formula	system	theory	remark	ε(+3/+2) − E_VBM of bixbyite In₂O₃ [eV]	ε(+2/+1) − E_VBM of bixbyite In₂O₃ [eV]	ε(+1/0) − E_VBM of bixbyite In₂O₃ [eV]
nitrogen substituted for oxygen near the interface of amorphous Al₂O₃ with the (001) face of bixbyite In₂O₃	site in bixbyite In₂O₃, depth 2.5 Å, origin at interface 1	r2SCAN meta-GGA	one site in one model; a metastable level in HSE06; the same calculation in HSE06 missed its lab check	0.84	0.93	0.42